Ba3Bi2RuO9 (P-1) by DFT (r2SCAN) -> zz component of the Ru electric-field-gradient tensor in its principal axis system 1.80 ×10²¹ V/m², ruthenium electric field gradient (EFG) asymmetry parameter 0.16, magnitude of C$_{Q}$(Ru) 20.0 MHz, highest NQR transition frequency for Ru 5.97 MHz
Y$_{3}$RuAl$_{3}$ (C2/m) by DFT (r2SCAN) -> zz component of the Ru electric-field-gradient tensor in its principal axis system -8.87 ×10²¹ V/m², ruthenium electric field gradient (EFG) asymmetry parameter 0.54, magnitude of C$_{Q}$(Ru) 98.6 MHz, highest NQR transition frequency for Ru 28.2 MHz
Na$_{6}$O(PO$_{4}$)Br (F$\bar{4}$3m) by DFT (r2SCAN) -> zz component of the Na electric-field-gradient tensor in its principal axis system 2.53 ×10²¹ V/m², sodium electric field gradient (EFG) asymmetry parameter 0.18, magnitude of C$_{Q}$(Na) 6.37 MHz, highest NQR transition frequency for Na 3.20 MHz, zz component of the P electric-field-gradient tensor in its principal axis system 0.00 ×10²¹ V/m², zz component of the Br electric-field-gradient tensor in its principal axis system 0.00 ×10²¹ V/m²
Ti2WGe2 (P4/mbm) by DFT (r2SCAN) -> zz component of the Ti electric-field-gradient tensor in its principal axis system -1.84 ×10²¹ V/m², titanium electric field gradient (EFG) asymmetry parameter 0.55, magnitude of C$_{Q}$(Ti) 11.0 MHz, highest NQR transition frequency for Ti 2.29 MHz, zz component of the W electric-field-gradient tensor in its principal axis system 5.54 ×10²¹ V/m², tungsten electric field gradient (EFG) asymmetry parameter 0.00
Ti$_{2}$MnFePt$_{2}$Ga$_{2}$ (P$\bar{4}$m2) by DFT (r2SCAN) -> zz component of the Ti electric-field-gradient tensor in its principal axis system -0.89 ×10²¹ V/m², titanium electric field gradient (EFG) asymmetry parameter 0.30, magnitude of C$_{Q}$(Ti) 5.29 MHz, highest NQR transition frequency for Ti 1.12 MHz, zz component of the Mn electric-field-gradient tensor in its principal axis system 0.21 ×10²¹ V/m², manganese electric field gradient (EFG) asymmetry parameter 0.00
K2CdSn (Cmcm) by DFT (r2SCAN) -> zz component of the K electric-field-gradient tensor in its principal axis system -1.03 ×10²¹ V/m², potassium electric field gradient (EFG) asymmetry parameter 0.59, magnitude of C$_{Q}$(K) 1.50 MHz, highest NQR transition frequency for K 0.794 MHz, zz component of the Cd electric-field-gradient tensor in its principal axis system -24.3 ×10²¹ V/m², cadmium electric field gradient (EFG) asymmetry parameter 0.18
K$_{4}$H$_{2}$S (I4$_{1}$/amd) by r2SCAN+rVV10 -> zz component of the K electric-field-gradient tensor in its principal axis system -1.76 ×10²¹ V/m², potassium electric field gradient (EFG) asymmetry parameter 0.73, magnitude of C$_{Q}$(K) 2.56 MHz, highest NQR transition frequency for K 1.39 MHz, zz component of the H electric-field-gradient tensor in its principal axis system -0.051 ×10²¹ V/m², hydrogen electric field gradient (EFG) asymmetry parameter 0.47
YAuZnGa$_{2}$ (I$\bar{4}$m2) by DFT (r2SCAN) -> zz component of the Ga electric-field-gradient tensor in its principal axis system -0.75 ×10²¹ V/m², gallium electric field gradient (EFG) asymmetry parameter 0.20, magnitude of C$_{Q}$(Ga) 3.08 MHz, highest NQR transition frequency for Ga 1.55 MHz
CrB-type YbSi by DFT (r2SCAN) -> zz component of the Si electric-field-gradient tensor in its principal axis system -2.88 ×10²¹ V/m², silicon electric field gradient (EFG) asymmetry parameter 0.79
Y6GeTe5 (C2/m) by r2SCAN+rVV10 -> zz component of the Ge electric-field-gradient tensor in its principal axis system 0.29 ×10²¹ V/m², germanium electric field gradient (EFG) asymmetry parameter 0.93, magnitude of C$_{Q}$(Ge) 1.39 MHz, highest NQR transition frequency for Ge 0.214 MHz
SrY$_{2}$Pd$_{3}$ (P4/mmm) by DFT (r2SCAN) -> zz component of the Sr electric-field-gradient tensor in its principal axis system -4.44 ×10²¹ V/m², strontium electric field gradient (EFG) asymmetry parameter 0.00, magnitude of C$_{Q}$(Sr) 32.8 MHz, highest NQR transition frequency for Sr 5.46 MHz, zz component of the Y electric-field-gradient tensor in its principal axis system 2.62 ×10²¹ V/m², yttrium electric field gradient (EFG) asymmetry parameter 0.00
LiGaH$_{3}$ (P2$_{1}$/c) by DFT (r2SCAN) -> zz component of the Li electric-field-gradient tensor in its principal axis system 0.097 ×10²¹ V/m², lithium electric field gradient (EFG) asymmetry parameter 0.48, magnitude of C$_{Q}$(Li) 0.094 MHz, highest NQR transition frequency for Li 0.049 MHz, zz component of the Ga electric-field-gradient tensor in its principal axis system 6.22 ×10²¹ V/m², gallium electric field gradient (EFG) asymmetry parameter 0.97
Yb$_{4}$Al$_{6}$PoO$_{12}$ (I$\bar{4}$3m) by DFT (r2SCAN) -> zz component of the Al electric-field-gradient tensor in its principal axis system 0.98 ×10²¹ V/m², aluminum electric field gradient (EFG) asymmetry parameter 0.00, magnitude of C$_{Q}$(Al) 3.48 MHz, highest NQR transition frequency for Al 1.04 MHz, zz component of the Po electric-field-gradient tensor in its principal axis system 0.00 ×10²¹ V/m², zz component of the O electric-field-gradient tensor in its principal axis system 2.43 ×10²¹ V/m²
Rb5Au2I (I4/mcm) by DFT (r2SCAN) -> zz component of the I electric-field-gradient tensor in its principal axis system 4.91 ×10²¹ V/m², iodine electric field gradient (EFG) asymmetry parameter 0.00, magnitude of C$_{Q}$(I) 81.6 MHz, highest NQR transition frequency for I 24.5 MHz
Li$_{2}$BiNpTe$_{4}$ (P2/m) by r2SCAN+rVV10 -> zz component of the Bi electric-field-gradient tensor in its principal axis system 8.65 ×10²¹ V/m², bismuth electric field gradient (EFG) asymmetry parameter 0.29, magnitude of C$_{Q}$(Bi) 88.3 MHz, highest NQR transition frequency for Bi 14.6 MHz
Sr$_{2}$Fe$_{2}$Ge$_{2}$N (C2/m) by DFT (r2SCAN) -> zz component of the Sr electric-field-gradient tensor in its principal axis system -1.42 ×10²¹ V/m², strontium electric field gradient (EFG) asymmetry parameter 0.89, magnitude of C$_{Q}$(Sr) 10.5 MHz, highest NQR transition frequency for Sr 1.63 MHz, zz component of the Fe electric-field-gradient tensor in its principal axis system -4.04 ×10²¹ V/m², iron electric field gradient (EFG) asymmetry parameter 0.04
AlHf3N2 (P63/mmc) by DFT (r2SCAN) -> zz component of the Al electric-field-gradient tensor in its principal axis system -4.34 ×10²¹ V/m², aluminum electric field gradient (EFG) asymmetry parameter 0.00, magnitude of C$_{Q}$(Al) 15.4 MHz, highest NQR transition frequency for Al 4.62 MHz, zz component of the N electric-field-gradient tensor in its principal axis system -0.29 ×10²¹ V/m², nitrogen electric field gradient (EFG) asymmetry parameter 0.00
Ca$_{5}$Zn$_{4}$Ga (P4/mmm) by DFT (r2SCAN) -> zz component of the Ga electric-field-gradient tensor in its principal axis system -2.24 ×10²¹ V/m², gallium electric field gradient (EFG) asymmetry parameter 0.00, magnitude of C$_{Q}$(Ga) 9.24 MHz, highest NQR transition frequency for Ga 4.62 MHz
Y$_{2}$InSn$_{3}$ (Cmmm) by DFT (r2SCAN) -> zz component of the Y electric-field-gradient tensor in its principal axis system -1.68 ×10²¹ V/m², yttrium electric field gradient (EFG) asymmetry parameter 0.63, zz component of the In electric-field-gradient tensor in its principal axis system 10.4 ×10²¹ V/m², indium electric field gradient (EFG) asymmetry parameter 0.56, magnitude of C$_{Q}$(In) 194 MHz, highest NQR transition frequency for In 31.5 MHz
C$_{17}$H$_{16}$OS (P$\bar{1}$) by r2SCAN+rVV10 -> zz component of the O electric-field-gradient tensor in its principal axis system -18.5 ×10²¹ V/m², oxygen electric field gradient (EFG) asymmetry parameter 0.33, magnitude of C$_{Q}$(O) 11.5 MHz, highest NQR transition frequency for O 3.37 MHz, zz component of the S electric-field-gradient tensor in its principal axis system -26.6 ×10²¹ V/m², sulfur electric field gradient (EFG) asymmetry parameter 0.56
YScRh$_{2}$Ga$_{4}$ (Amm2) by DFT (r2SCAN) -> zz component of the Y electric-field-gradient tensor in its principal axis system -5.66 ×10²¹ V/m², yttrium electric field gradient (EFG) asymmetry parameter 0.82, zz component of the Sc electric-field-gradient tensor in its principal axis system -2.78 ×10²¹ V/m², scandium electric field gradient (EFG) asymmetry parameter 0.76, magnitude of C$_{Q}$(Sc) 14.8 MHz, highest NQR transition frequency for Sc 2.97 MHz
Sr$_{2}$AgAu (Pmc2$_{1}$) by DFT (r2SCAN) -> zz component of the Ag electric-field-gradient tensor in its principal axis system 5.81 ×10²¹ V/m², silver electric field gradient (EFG) asymmetry parameter 0.80
BaMgPt$_{2}$Si$_{2}$ (P$\bar{3}$m1) by DFT (r2SCAN) -> zz component of the Ba electric-field-gradient tensor in its principal axis system -11.5 ×10²¹ V/m², barium electric field gradient (EFG) asymmetry parameter 0.00, magnitude of C$_{Q}$(Ba) 65.8 MHz, highest NQR transition frequency for Ba 32.9 MHz, zz component of the Mg electric-field-gradient tensor in its principal axis system 0.94 ×10²¹ V/m², magnesium electric field gradient (EFG) asymmetry parameter 0.00
K$_{3}$AuI$_{2}$ (Immm) by r2SCAN+rVV10 -> zz component of the I electric-field-gradient tensor in its principal axis system 1.19 ×10²¹ V/m², iodine electric field gradient (EFG) asymmetry parameter 0.65, magnitude of C$_{Q}$(I) 19.7 MHz, highest NQR transition frequency for I 5.53 MHz